First-principles data

According to PBEsol, cubic Fe in Im$\bar{3}$m (under (110)[001] shear, all other stress components relaxed) has a bond length d of the most stretched Fe–Fe pair at a shear strain of 0% of 2.415 Å, a bond length d of the most stretched Fe–Fe pair at a shear strain of 1.4% of 2.431 Å, a bond length d of the most stretched Fe–Fe pair at a shear strain of 3.5% of 2.459 Å, a bond length d of the most stretched Fe–Fe pair at a shear strain of 7% of 2.510 Å, a bond length d of the most stretched Fe–Fe pair at a shear strain of 10.5% of 2.569 Å and a bond length d of the most stretched Fe–Fe pair at a shear strain of 14% of 2.629 Å.